β-SiC, Sn substitutional on C (Sn_C) | HSE | zero-phonon line (ZPL) for electron capture at q = +1 1.30 eV | Franck–Condon relaxation energy on electron trapping by the +1 charge state 0.39 eV | mean phonon energy of the q → q − 1 electron-capture transition with q = +1 81 meV | lower limit of the Huang-Rhys parameter for electron capture at q = +1 4.8 | classical NMP barrier (e⁻ capture, initial charge state +1) 0.53 eV | luminescence band maximum for radiative capture of an electron by the defect with charge +1 0.91 eV
2H-MoSe2, C substitutional on Mo (C_Mo) | DD-RSH-CAM (remark: a charge may not be stable) | zero-phonon line (ZPL) for electron capture at q = 0 1.06 eV | Franck–Condon relaxation energy on electron trapping by the 0 charge state 0.18 eV | mean phonon energy of the q → q − 1 electron-capture transition with q = 0 15 meV | lower limit of the Huang-Rhys parameter for electron capture at q = 0 11.4 | classical NMP barrier (e⁻ capture, initial charge state 0) 1.09 eV | luminescence band maximum for radiative capture of an electron by the defect with charge 0 0.88 eV
zinc-blende BP, O substitutional on P (O_P) | r2SCAN with HSE06 band edges (remark: this method missed its lab check on levels) | zero-phonon line (ZPL) for electron capture at q = +1 1.21 eV | Franck–Condon relaxation energy on electron trapping by the +1 charge state 0.12 eV | mean phonon energy of the q → q − 1 electron-capture transition with q = +1 67 meV | lower limit of the Huang-Rhys parameter for electron capture at q = +1 1.8 | classical NMP barrier (e⁻ capture, initial charge state +1) 2.52 eV | full width at half maximum of the emission band at 300 K for electron capture at charge +1 0.23 eV
tetragonal BaTiO3, Na substitutional on Ti (Na_Ti) | r2SCAN with HSE06 band edges + a polaron self-interaction correction (remark: the perfect host is probably unstable at 0 K) | zero-phonon line (ZPL) for electron capture at q = -2 2.88 eV | Franck–Condon relaxation energy on electron trapping by the -2 charge state 1.15 eV | mean phonon energy of the q → q − 1 electron-capture transition with q = -2 56 meV | lower limit of the Huang-Rhys parameter for electron capture at q = -2 20.3 | classical NMP barrier (e⁻ capture, initial charge state -2) 0.66 eV | full width at half maximum of the emission band at 300 K for electron capture at charge -2 0.67 eV
zinc-blende GeSi, Pd substitutional on Si (Pd_Si) | r2SCAN with HSE06 band edges | zero-phonon line (ZPL) for hole capture at q = -1 0.79 eV
InAl7N8 (space group Cm), As substitutional on Al (As_Al), ordered compound, not a random alloy, Wyckoff site 2a, 4 × N at d_avg = 1.91 Å | r2SCAN with HSE06 band edges | zero-phonon line (ZPL) for hole capture at q = 0 2.69 eV | Franck–Condon relaxation energy on hole trapping by the 0 charge state 1.15 eV | average vibrational quantum for hole capture by a center of charge 0 55 meV | lower bound on the HR factor for hole capture at charge 0 20.8 | classical hole capture barrier from the configuration coordinate diagram (initial charge 0) 0.51 eV | emission bandwidth at 300 K for hole capture by a center of charge 0 0.67 eV
tetragonal HfO2, Mg substitutional on Hf (Mg_Hf) | r2SCAN with HSE06 band edges | zero-phonon line (ZPL) for electron capture at q = +2 5.40 eV | Franck–Condon relaxation energy on electron trapping by the +2 charge state 4.04 eV | mean phonon energy of the q → q − 1 electron-capture transition with q = +2 54 meV | classical NMP barrier (e⁻ capture, initial charge state +2) 0.11 eV | full width at half maximum of the emission band at 300 K for electron capture at charge +2 1.25 eV
alpha-Al2O3 (space group R-3c), Ni interstitial (Ni_i) | HSE (remark: a lower state may be missing; this method missed its lab check on levels) | zero-phonon line (ZPL) for hole capture at q = +1 4.51 eV | Franck–Condon relaxation energy on hole trapping by the +1 charge state 1.53 eV | average vibrational quantum for hole capture by a center of charge +1 84 meV | lower bound on the HR factor for hole capture at charge +1 18.3 | classical hole capture barrier from the configuration coordinate diagram (initial charge +1) 1.44 eV | PL peak position for radiative hole capture by the +1 charge state 2.97 eV